Computed values

Crystal & System & Functional & Remark & ¹⁷O QCC (C_Q) [MHz] \\
\hline
InGaZnO4 (amorphous) & O atom (bonded to 1 In, 2 Ga and 1 Zn; 2.55 Å from the defect) at an O vacancy holding one H (charge -1; as H on metal; the missing O was bonded to 2 Ga and 1 Zn; nearest metals Ga at 1.6 Å, Zn at 1.6 Å, Ga at 1.9 Å, Zn at 3.6 Å and Ga at 3.8 Å) & HSE06 on r²SCAN geometries & such values missed their lab check; a learned potential made the glass; metals trap two of the electrons, and in HSE06 such forms are almost never as stable as charge +1; includes a lasting rearrangement of the glass & 5.16 \\